Computed values

(10-10) hexagonal AlInS3 surface (space group P63/mmc, hexagonal), 13.5 Å film by PBEsol (remark: doubtful: it includes the strain energy of another functional's geometry) => E_surf 0.45 J/m²
(100) marcasite-type OsSb2 surface, 14.9 Å film by LDA => E_surf 2.27 J/m²
(11-20) rhombohedral AgCoSi4 surface (space group R-3m, rhombohedral), 3.8 Å film by PBE (remark: doubtful: it includes the strain energy of another functional's geometry) => E_surf 1.07 J/m²
(10-10) trigonal MnCrTe2 surface (space group P-3m1, trigonal), 14.2 Å film by MACE-MPA-0 (machine-learned potential) => E_surf 0.35 J/m²
(001) rutile-type VF2 surface, 6.5 Å film by PET-OMat-S (machine-learned potential) => E_surf 0.99 J/m²
In2NP (space group P3m1), (11-20) surface, 5.7 Å film by PBEsol => E_surf 0.65 J/m²
Ni3Ga2Sb2 (space group C2/m), (001) surface, 10.3 Å film by MACE-MPA-0 (machine-learned potential) => E_surf 0.65 J/m²
(11-20) rhombohedral PdPtK4 surface (space group R-3m, rhombohedral), 8.0 Å film by vdW-DF (remark: doubtful: it includes the strain energy of another functional's geometry) => E_surf 0.36 J/m²
(110) tetragonal Co3IrRu surface (space group I4mm, tetragonal), 7.4 Å film by MACE-MPA-0 (machine-learned potential) => E_surf 2.53 J/m²
(10-11) Te-I surface, 14.8 Å film by PBE => E_surf 0.46 J/m²
thenardite (Na2SO4) (space group Fddd, orthorhombic), (010) surface, 4.8 Å film by MACE-MPA-0 (machine-learned potential) => E_surf 0.33 J/m²
Mo3WSi8 (space group Immm), (010) surface, 11.7 Å film by PBE (remark: doubtful: it includes the strain energy of another functional's geometry) => E_surf 2.43 J/m²
(010) orthorhombic Pb3SSe2 surface (space group Immm, orthorhombic), 9.1 Å film by r2SCAN+rVV10 (remark: doubtful: it includes the strain energy of another functional's geometry) => E_surf 0.41 J/m²
(110) tetragonal WGeSi surface (space group I4mm, tetragonal), 7.0 Å film by PET-OMat-S (machine-learned potential) => E_surf 1.74 J/m²
(10-10) hexagonal ZnSe surface, 13.8 Å film by PET-OMat-S (machine-learned potential) => E_surf 0.27 J/m²; vs observed: ZnSe (F-43m): surface energy = 0.6 J/m² ((110) face, fracture energy, fracture experiments)
(010) monoclinic Ga5AlP6 surface (space group Cm, monoclinic), 11.7 Å film by PBE => E_surf 0.73 J/m²